First-principles data

We ran PET-OMAD-S (machine-learned potential) on Ta2Rh2In (I4/mmm, #139) and found that its bulk modulus is 168 GPa.
When K2HfI6 (R-3, #148) is calculated with PET-OMat-S+D3(BJ) (machine-learned potential), the bulk modulus is 13 GPa.
When Sc2NS (P63/mmc, #194) is calculated with PET-OMat-S (machine-learned potential), the bulk modulus is 134 GPa.
We ran DFT-PBEsol on MgYRh4 (F-43m, #216) and found that its bulk modulus is 172 GPa.
When Cs2H4AsP (Imm2, #44) is calculated with PET-OMat-S+D3(BJ) (machine-learned potential), the bulk modulus is 13 GPa.
When HfTa2Ge2Si4 (C222, #21) is calculated with DFT-PBEsol, the bulk modulus is 171 GPa.
We ran DFT-r2SCAN on Zn5SeS3Te (Cm, #8) and found that its bulk modulus is 68 GPa.
We ran MACE-MPA-0 (machine-learned potential) on Hf2ZrRu3Fe3Si3 (Imm2, #44) and found that its bulk modulus is 204 GPa.
When Ca4BiTe2Br (I4/mmm) is calculated with GAM, the bulk modulus is 28 GPa.
When Mg2Zn2CdO5 (Cm, #8) is calculated with DFT-PBEsol, the bulk modulus is 124 GPa.
We ran PET-OMAD-S (machine-learned potential) on ordered Ga0.5Al0.5P (R3m, #160) and found that its bulk modulus is 74 GPa.
We ran DFT-PBEsol on Ta4Nb3V (P4/mmm) and found that its bulk modulus is 197 GPa.
We ran DFT-PBEsol on Rb4H3Cl (Pm-3m, #221) and found that its bulk modulus is 14 GPa.
When Li2CdSiSeTe3 (Cm, #8) is calculated with SevenNet-l3i5 (machine-learned potential), the bulk modulus is 27 GPa.
When V5Co (P4/mmm) is calculated with DFT-PBEsol, the bulk modulus is 214 GPa.
When CaLaYAg (P4mm, #99) is calculated with DFT-PBEsol, the bulk modulus is 34 GPa.
We ran MACE-MPA-0+D3(BJ) (machine-learned potential) on Mg2Al3GaO8 (R-3m) and found that its bulk modulus is 189 GPa.
When BaNbNO2 (P4mm) is calculated with DFT-PBEsol, the bulk modulus is 121 GPa.
When BaSr3AsSe2I (Pm) is calculated with B3LYP, the bulk modulus is 33 GPa.
When Cd2HgZn2Te5 (R3m, #160) is calculated with PET-OMAD-S+D3(BJ) (machine-learned potential), the bulk modulus is 48 GPa.
When PtCdAgZn (P4mm, #99) is calculated with DFT-PBEsol, the bulk modulus is 114 GPa.
We ran SevenNet-l3i5 (machine-learned potential) on WZr2TiN4 (Pmm2, #25) and found that its bulk modulus is 277 GPa.
When Nb4V2CN5 (P3m1, #156) is calculated with PET-OMAD-S (machine-learned potential), the bulk modulus is 304 GPa.
When Zr3C2 (R3m, #160) is calculated with DFT-PBEsol, the bulk modulus is 146 GPa.
We ran HISS on BaCdAu2Zn (F222, #22) and found that its bulk modulus is 56 GPa.
We ran DFT-HSE06 on In3Al2As4Sb (R3m, #160) and found that its bulk modulus is 59 GPa.
When BaCaAgBi (F-43m, #216) is calculated with MACE-MPA-0 (machine-learned potential), the bulk modulus is 24 GPa.
We ran PET-OMat-S (machine-learned potential) on Be3Zn2S3Se2 (R3m, #160) and found that its bulk modulus is 72 GPa.
When CaScSb (I4/mmm, #139) is calculated with PET-OMAD-S (machine-learned potential), the bulk modulus is 49 GPa.
We ran PET-OMAD-S (machine-learned potential) on SrAgO2 (P4/mmm, #123) and found that its bulk modulus is 99 GPa.
When ZrHfAg (P4/nmm, #129) is calculated with PET-OMAD-S (machine-learned potential), the bulk modulus is 94 GPa.
When LiNi2Au9 (P-3m1) is calculated with MACE-MPA-0 (machine-learned potential), the bulk modulus is 124 GPa.